Calculated properties

Task: estimate the TASK result for a stack of SiO2 on Si(001) under 1.5% biaxial tension (at interface 2) (remark: one small model of the interface; the same calculation in HSE06 missed its lab check).
Answer: valence band offset (VBM of Si less that of amorphous SiO2) 4.05 eV and conduction band offset (CBM of amorphous SiO2 less that of Si) 3.72 eV

Task: estimate the HSE result for a thin-film stack with amorphous Hf0.5Zr0.5O2 over amorphous SiO2 (at interface 2) (remark: one small model of the interface; this method missed its lab check).
Answer: valence band offset (VBM of amorphous Hf0.5Zr0.5O2 less that of amorphous SiO2) 0.48 eV and conduction band offset (CBM of amorphous SiO2 less that of amorphous Hf0.5Zr0.5O2) 1.68 eV

Q: What does TASK give for a stack of Al2O3 on Ga-terminated GaSb(001) (interface 1, the upper cation-terminated (001) face of GaSb against Al2O3) (remark: one small model of the interface; the same calculation in HSE06 missed its lab check)?
A: The valence band offset (VBM of GaSb less that of amorphous Al2O3) is 2.67 eV and the conduction band offset (CBM of amorphous Al2O3 less that of GaSb) is 2.79 eV.

Q: What does HSE give for a stack of Al2O3 on GaN(0001) (GaN–Al2O3 interface 1, at the gallium face (0001) of GaN) (remark: one small model of the interface; this method missed its lab check)?
A: The valence band offset (VBM of GaN less that of amorphous Al2O3) is 0.42 eV and the conduction band offset (CBM of amorphous Al2O3 less that of GaN) is 1.80 eV.

Q: What does TASK give for a stack of orthorhombic HfO2(100) on amorphous SiO2 (interface 2) (remark: one small model of the interface; the same calculation in HSE06 missed its lab check)?
A: The valence band offset (VBM of orthorhombic HfO2 less that of amorphous SiO2) is 0.40 eV and the conduction band offset (CBM of amorphous SiO2 less that of orthorhombic HfO2) is 2.29 eV.

Q: What does HSE06 on r2SCAN+rVV10 geometries give for monolayer SnS2 on a polar monolayer of α-In2Se3-type Ga2Se3 (1×1 on 1×1 cells, the polar layer strained to fit, the polar layer's dipole towards SnS2, which lies on its fourfold side) (remark: not checked against measurements; rough, as the gap is nearly or fully closed)?
A: The valence band offset (SnS2's edge minus the polar layer's) is -2.474 eV, the valence band edge of SnS2 relative to the vacuum below the polar layer is -8.802 eV, the conduction band offset (SnS2's edge minus the polar layer's) is -1.740 eV and the conduction band edge of SnS2 relative to the vacuum below the polar layer is -6.324 eV.

Q: What does rev-vdW-DF2 with spin-orbit coupling give for monolayer WS2 on a polar monolayer of CuInP2S6 (2×2 on 1×1 cells, the polar layer strained to fit, the polar layer's dipole away from WS2, which lies on its side without the Cu) (remark: not checked against measurements)?
A: The valence band offset (WS2's edge minus the polar layer's) is 0.812 eV and the valence band edge of WS2 relative to the vacuum below the polar layer is -5.316 eV.

Task: estimate the HISS result for a stack of SiO2 on the polar faces of Al0.25Ga0.75N (Al0.25Ga0.75N–SiO2 interface 2, at the nitrogen face (000-1) of Al0.25Ga0.75N) (remark: one small model of the interface; the same calculation in HSE06 missed its lab check).
Answer: valence band offset (VBM of Al0.25Ga0.75N less that of amorphous SiO2) 1.07 eV and conduction band offset (CBM of amorphous SiO2 less that of Al0.25Ga0.75N) 2.87 eV

Q: What does rev-vdW-DF2 give for a WS2 monolayer on a polar CuInP2Se6 monolayer (2×2 WS2 on the Cu-free side of a 1×1 polar layer, the latter strained to match with its dipole pointing away from the interface) (remark: not checked against measurements)?
A: The valence band offset (WS2's edge minus the polar layer's) is -0.126 eV, the valence band edge of WS2 relative to the vacuum below the polar layer is -5.562 eV, the conduction band offset (WS2's edge minus the polar layer's) is 0.743 eV and the conduction band edge of WS2 relative to the vacuum below the polar layer is -3.675 eV.

Task: estimate the r²SCAN result for a stack of Si3N4 on the polar faces of GaN (GaN–Si3N4 interface 2, at the nitrogen face (000-1) of GaN) (remark: one small model of the interface; the same calculation in HSE06 missed its lab check).
Answer: valence band offset (VBM of GaN less that of amorphous Si3N4) -0.37 eV and conduction band offset (CBM of amorphous Si3N4 less that of GaN) 1.56 eV

Task: estimate the r2SCAN+rVV10 result for monolayer WSe2 on a polar monolayer of α-In2Se3-type Ga2Se3 (2×2 on √3×√3 cells, rotated by 30°, the polar layer strained to fit, the polar layer's dipole towards WSe2, which lies on its fourfold side) (remark: not checked against measurements).
Answer: valence band offset (WSe2's edge minus the polar layer's) -0.122 eV, valence band edge of WSe2 relative to the vacuum below the polar layer -6.569 eV, conduction band offset (WSe2's edge minus the polar layer's) 0.118 eV and conduction band edge of WSe2 relative to the vacuum below the polar layer -4.873 eV

Task: estimate the HSE result for a thin-film stack with amorphous SiO2 over amorphous InGaZnO4 (at interface 2) (remark: one small model of the interface; this method missed its lab check).
Answer: valence band offset (VBM of amorphous InGaZnO4 less that of amorphous SiO2) 1.16 eV and conduction band offset (CBM of amorphous SiO2 less that of amorphous InGaZnO4) 3.69 eV

Q: What does rev-vdW-DF2 with spin-orbit coupling give for a HfS2 monolayer on a polar CuInP2S6 monolayer (√3×√3/1×1 supercell, twist angle 30°, polar layer strained to match, its polarization pointing away from HfS2, which is on its Cu-free side) (remark: not checked against measurements)?
A: The valence band offset (HfS2's edge minus the polar layer's) is 0.119 eV, the valence band edge of HfS2 relative to the vacuum below the polar layer is -5.995 eV, the conduction band offset (HfS2's edge minus the polar layer's) is -0.146 eV and the conduction band edge of HfS2 relative to the vacuum below the polar layer is -4.898 eV.

Q: What does HSE give for a stack of amorphous HfO2 on amorphous InGaZnO4 (interface 1) (remark: one small model of the interface; this method missed its lab check)?
A: The valence band offset (VBM of amorphous InGaZnO4 less that of amorphous HfO2) is -0.26 eV and the conduction band offset (CBM of amorphous HfO2 less that of amorphous InGaZnO4) is 3.19 eV.

Q: What does HSE give for a stack of HfO2 on GaAs(110) (interface 2, the lower (110) face of GaAs against HfO2) (remark: one small model of the interface; this method missed its lab check)?
A: The valence band offset (VBM of GaAs less that of amorphous HfO2) is 3.10 eV and the conduction band offset (CBM of amorphous HfO2 less that of GaAs) is 1.21 eV.

Q: What does HISS give for a stack of amorphous SiO2 on β-Ga2O3(-201) (at interface 1) (remark: one small model of the interface; the same calculation in HSE06 missed its lab check)?
A: The valence band offset (VBM of β-Ga2O3 less that of amorphous SiO2) is 0.91 eV and the conduction band offset (CBM of amorphous SiO2 less that of β-Ga2O3) is 2.28 eV.

Q: What does r²SCAN give for a stack of SiO2 on GaN(1-100) (at interface 1) (remark: one small model of the interface; the same calculation in HSE06 missed its lab check)?
A: The valence band offset (VBM of GaN less that of amorphous SiO2) is 0.61 eV and the conduction band offset (CBM of amorphous SiO2 less that of GaN) is 3.39 eV.

Q: What does HISS give for a stack of pseudomorphic Al0.25Ga0.75As on GaAs(001) (interface 1) (remark: the alloy is an ordered stand-in; the same calculation in HSE06 missed its lab check)?
A: The valence band offset (VBM of GaAs less that of Al0.25Ga0.75As) is 0.15 eV.

Q: What does rev-vdW-DF2 give for a MoS2 monolayer on a polar CuBiP2S6 monolayer (2×2 MoS2 on the Cu-free side of a 1×1 polar layer, the latter strained to match with its dipole pointing away from the interface) (remark: not checked against measurements)?
A: The valence band offset (MoS2's edge minus the polar layer's) is 0.380 eV, the valence band edge of MoS2 relative to the vacuum below the polar layer is -5.754 eV, the conduction band offset (MoS2's edge minus the polar layer's) is 0.098 eV and the conduction band edge of MoS2 relative to the vacuum below the polar layer is -4.060 eV.

Q: What does r2SCAN+rVV10 give for a vertical heterostructure of one HfSe2 monolayer on one polar α-In2Se3-type In2S3 monolayer (1×1 polar layer strained to the 1×1 HfSe2 lattice, with its polarization and tetrahedrally coordinated side toward the overlayer) (remark: not checked against measurements)?
A: The valence band offset (HfSe2's edge minus the polar layer's) is -0.385 eV, the valence band edge of HfSe2 relative to the vacuum below the polar layer is -7.592 eV, the conduction band offset (HfSe2's edge minus the polar layer's) is -1.082 eV and the conduction band edge of HfSe2 relative to the vacuum below the polar layer is -6.664 eV.

Task: estimate the rev-vdW-DF2 result for a MoS2 monolayer on a polar CuInP2S6 monolayer ((2×2)/(1×1) supercell, lattice mismatch taken up by the polar layer, its dipole and Cu side facing MoS2) (remark: not checked against measurements).
Answer: valence band offset (MoS2's edge minus the polar layer's) 0.063 eV, valence band edge of MoS2 relative to the vacuum below the polar layer -6.528 eV, conduction band offset (MoS2's edge minus the polar layer's) 0.449 eV and conduction band edge of MoS2 relative to the vacuum below the polar layer -4.770 eV

Task: estimate the r2SCAN+rVV10 result for a stack of amorphous HfO2 on monolayer WSe2 (at interface 1) (remark: one small model of the interface; the same calculation in HSE06 missed its lab check).
Answer: valence band offset (VBM of monolayer WSe2 less that of amorphous HfO2) 1.81 eV and conduction band offset (CBM of amorphous HfO2 less that of monolayer WSe2) 1.20 eV

Q: What does optB86b-vdW give for monolayer PtSe2 on a polar monolayer of CuInP2Se6 (√3×√3 on 1×1 cells, rotated by 30°, the polar layer strained to fit, the polar layer's dipole away from PtSe2, which lies on its side without the Cu) (remark: not checked against measurements)?
A: The valence band offset (PtSe2's edge minus the polar layer's) is 0.284 eV and the valence band edge of PtSe2 relative to the vacuum below the polar layer is -5.246 eV.

Task: estimate the HSE result for an Al2O3/SiO2 stack on a (001)-oriented silicon substrate, with SiO2 next to the silicon (interface 2, the first interface of SiO2 with Al2O3) (remark: one small model of the interface; this method missed its lab check).
Answer: valence band offset (VBM of amorphous SiO2 less that of amorphous Al2O3) -0.44 eV and conduction band offset (CBM of amorphous Al2O3 less that of amorphous SiO2) -1.59 eV

Q: What does HSE06 on r2SCAN+rVV10 geometries give for a vertical heterostructure of one ZrSe2 monolayer on one polar α-In2Se3-type Ga2Se3 monolayer (commensurate 1×1 on 1×1 cell with the polar layer strained, its dipole moment away from ZrSe2, contact on its octahedrally coordinated side) (remark: not checked against measurements)?
A: The valence band offset (ZrSe2's edge minus the polar layer's) is 0.496 eV, the valence band edge of ZrSe2 relative to the vacuum below the polar layer is -4.895 eV, the conduction band offset (ZrSe2's edge minus the polar layer's) is -0.264 eV and the conduction band edge of ZrSe2 relative to the vacuum below the polar layer is -3.734 eV.

Q: What does HSE give for a stack of amorphous Al2O3 on bixbyite In2O3(001) (at interface 2) (remark: one small model of the interface; this method missed its lab check)?
A: The valence band offset (VBM of bixbyite In2O3 less that of amorphous Al2O3) is -0.47 eV and the conduction band offset (CBM of amorphous Al2O3 less that of bixbyite In2O3) is 3.30 eV.

Q: What does r²SCAN give for a stack of amorphous Al2O3 on amorphous In3GaZn2O8 (interface 1) (remark: one small model of the interface; the same calculation in HSE06 missed its lab check)?
A: The valence band offset (VBM of amorphous In3GaZn2O8 less that of amorphous Al2O3) is -0.16 eV and the conduction band offset (CBM of amorphous Al2O3 less that of amorphous In3GaZn2O8) is 3.35 eV.

Q: What does HSE give for a stack of orthorhombic Hf0.5Zr0.5O2(100) on amorphous Al2O3 (interface 1) (remark: one small model of the interface; this method missed its lab check)?
A: The valence band offset (VBM of orthorhombic Hf0.5Zr0.5O2 less that of amorphous Al2O3) is -0.33 eV and the conduction band offset (CBM of amorphous Al2O3 less that of orthorhombic Hf0.5Zr0.5O2) is 0.20 eV.

Task: estimate the r2SCAN+rVV10 result for monolayer H-WTe2 on a polar monolayer of α-In2Se3 (2×2 on √3×√3 cells, rotated by 30°, the polar layer strained to fit, the polar layer's dipole towards H-WTe2, which lies on its fourfold side) (remark: not checked against measurements).
Answer: valence band offset (H-WTe2's edge minus the polar layer's) 0.508 eV, valence band edge of H-WTe2 relative to the vacuum below the polar layer -6.278 eV, conduction band offset (H-WTe2's edge minus the polar layer's) 0.437 eV and conduction band edge of H-WTe2 relative to the vacuum below the polar layer -5.104 eV

Task: estimate the HISS result for a stack of HfO2/SiO2 on Si(001) (interface 3, the second interface of SiO2 with HfO2) (remark: one small model of the interface; the same calculation in HSE06 missed its lab check).
Answer: valence band offset (VBM of amorphous SiO2 less that of amorphous HfO2) -0.75 eV and conduction band offset (CBM of amorphous HfO2 less that of amorphous SiO2) -1.44 eV

Task: estimate the HSE06 on r2SCAN+rVV10 geometries result for a WS2 monolayer on a polar CuBiP2S6 monolayer ((2×2)/(1×1) supercell, lattice mismatch taken up by the polar layer, its dipole and Cu side facing WS2) (remark: not checked against measurements).
Answer: valence band offset (WS2's edge minus the polar layer's) 0.546 eV, valence band edge of WS2 relative to the vacuum below the polar layer -6.341 eV and conduction band edge of WS2 relative to the vacuum below the polar layer -4.073 eV

Q: What does r²SCAN give for a stack of SiO2 on 3C-SiC(001) (interface 1) (remark: one small model of the interface; the same calculation in HSE06 missed its lab check)?
A: The valence band offset (VBM of 3C-SiC less that of amorphous SiO2) is 1.73 eV and the conduction band offset (CBM of amorphous SiO2 less that of 3C-SiC) is 2.92 eV.